Crystal & Space group & System & Functional & Remark & Formation enthalpy [eV per atom] & experimental value \\
\hline
MoSn2S6 & P-31m & - & HSE & doubtful: it includes the strain energy of another functional's geometry & -0.4 & - \\
K2MoOCl5 & I4mm & - & HSE & doubtful: it includes the strain energy of another functional's geometry & -1.7 & - \\
CoIrNiAl & Pmmm & - & PET-OMat-S (machine-learned potential) & - & -0.3 & - \\
Fe5RhPd2 & I4/mmm & - & MACE-MPA-0 (machine-learned potential) & - & 0.0 & - \\
In5MnPt6 & Immm & - & r²SCAN & - & -0.5 & - \\
TaCoRu & P63/mmc & - & r²SCAN & - & -0.2 & - \\
Mn3AuN & P-4m2 & - & HSE & doubtful: it includes the strain energy of another functional's geometry & -0.2 & - \\
cubic perovskite BaSiO3 & Pm-3m & - & r²SCAN & doubtful: two programs disagree under PBEsol & -2.8 & BaSiO3 (P212121): formation enthalpy = -1623.6 kJ/mol (298 K) \\
W2CrMn & Fm-3m & - & GGA-PBEsol & - & 0.1 & - \\
BaY2Hg4 & Immm & - & AM05 & doubtful: it includes the strain energy of another functional's geometry & -0.6 & - \\
Mg3Zr2TaZn3Sn3 & P-1 & P-1-ordered, unlike-pair fraction 56% & r²SCAN & - & -0.2 & - \\
Li3AuI4 & Amm2 & - & HSE & - & -1.1 & - \\